* Si(111), with one H on each top Si atom, etch step (*Si)Si(OH)3 + HF(g) → *SiH + SiF(OH)3(g) (HF breaking the last Si-Si back bond; once the site has reacted with 2 H2O), 1.15 nm² cell: RPBE//r2SCAN+rVV10 (remark: r2SCAN+rVV10 missed its lab check on barriers) activation energy from the adsorbed state 1.77 eV, transition-state energy relative to the separated reactants 1.49 eV, transition-state energy relative to the adsorbed products 3.50 eV